DFT results

1. a-InGaZnO4 (low density, 4.75 g/cc), Zn atom (bonded to 3 O; to 4 O without the defect; 2.64 Å from the defect) at interstitial H (charge -1; as a hydroxyl; nearest metals Zn at 2.6 Å, In at 2.7 Å, Ga at 2.7 Å, Zn at 2.8 Å and Ga at 2.9 Å): r²SCAN (remark: not checked against measurements; a learned potential made the glass; metals trap two of the electrons, and in HSE06 such forms are almost never as stable as charge +1; includes a lasting rearrangement of the glass; without the cell's charged background, about 0.2 eV higher per unit of positive charge; with the core hole its sign may differ) initial-state ΔBE(Zn 1s) vs. the Zn mean in the defect-free film 0.67 eV, defect-induced initial-state shift in the Zn 1s binding energy of the same atom 0.25 eV